Simulation summary

Within r2SCAN meta-GGA, CuAl2AsSe2 (F222) is found to have a hole eff. mass (directional harmonic avg.) of 0.449 m0, a Hill-averaged shear modulus GH of 34.78 GPa, a Hill-averaged Young's modulus of 90.07 GPa, a ν (Hill average) of 0.295, a polycrystalline P-wave velocity of 5.211 km s⁻¹ and a vt (polycrystal) of 2.810 km s⁻¹. Within HSE06 hybrid DFT, YCrO4 (I4_1/amd, tetragonal) is found to have a net magnetic moment μ of 0.17 μB/atom. Within HSE06 hybrid DFT, LiInSi2O6 clinopyroxene is found to have a calculated VBM–CBM gap of 5.68 eV. Within HSE06 hybrid DFT, the La2PdNiSb2(11-20) surface (P-6m2, hexagonal) (4.5 Å thin film) is found to have an E_vac − E_CBM of 3.36 eV. the AuAsTe4(010) surface (C2/m, monoclinic) (4.2 Å thin film) was studied in BLYP (remark: doubtful: it includes the strain energy of another functional's geometry), where its surface energy equals 0.13 J/m². Zr3Ti3CoS2 (P-62m, hexagonal) was studied in BLYP, where its density of states N(E) averaged over approximately EF ± 0.4 eV equals 0.846 states/eV per atom. the SrCuSb(11-20) surface (P6_3/mmc, hexagonal) (8.9 Å thin film) was studied in r2SCAN meta-GGA, where its calculated VBM–CBM gap equals 1.05 eV. Within HSE06 hybrid DFT, Hf2RuRh (Fm-3m, cubic) is found to have a calculated VBM–CBM gap of 0.00 eV. TiNb2B2 (P4/mbm, tetragonal) was studied in PBEsol+DMFT, where its largest local d moment surviving at long times in the paramagnet equals 0.166 μ_B, its highest instantaneous on-site magnetic moment of the d electrons equals 1.698 μ_B and its quasiparticle mass enhancement equals 1.123. P_Ge (site 7 of 9) in Sn4Ge9Si3 (P1, triclinic) (on 1 of 18 sublattice sites) was studied in r2SCAN meta-GGA (remark: doubtful), where its substitution energy E_sub equals 0.26 eV. I_S (site 2 of 3) in K3HWOS4 (Pmn2_1, orthorhombic) (on 1 of 16 sublattice sites) was studied in PBE0, where its calculated energy separation between the highest filled and lowest empty states equals 2.280 eV, its total spin magnetic moment of the cell equals 1 μ_B and its largest local magnetic moment (spin contribution) equals 0.307 μ_B. the Pd6Ag5Bi(010) surface (Cmmm, orthorhombic) (12.5 Å thin film) was studied in DFT (PBEsol), where its density of states N(E) averaged over approximately EF ± 0.2 eV equals 0.282 states/eV per atom. Within r2SCAN+SOC, a two-dimensional crystal of TaWS3Se (Cm, monoclinic) (number of layers: 1) is found to have a density of states N(E) averaged over approximately EF ± 0.2 eV of 0.432 states/eV per atom. Sr2SnTe3 (C2/c, monoclinic) was studied in PET-MAD-S 1.6 (machine-learned potential), where its bulk modulus B equals 34 GPa. Within r2SCAN meta-GGA, a neutral Ni vacancy (site 4 of 4) in Ni9In2Sb (P4/mmm) (48-atom cell) is found to have a density of states N(E) averaged over approximately EF ± 0.4 eV of 0.722 states/eV per atom, a DOS spin polarization near EF of -31.41 %, a total spin magnetic moment of the cell of 5.858 μ_B and a largest local magnetic moment (spin contribution) of 0.415 μ_B. ZrMoO5 (C2/c, monoclinic) was studied in DFT (PBEsol) (remark: doubtful), where its hole eff. mass (directional harmonic avg.) equals 0.618 m0.